crystal & symmetry & theory & avg. NN distance at the Ir site (12 neighbors) [Å] \\
\hline
Al$_{2}$Ir & C2/m & DFT-r2SCAN & 2.760 \\
IrCu$_{2}$Al & P2/m & DFT-r2SCAN & 2.643 \\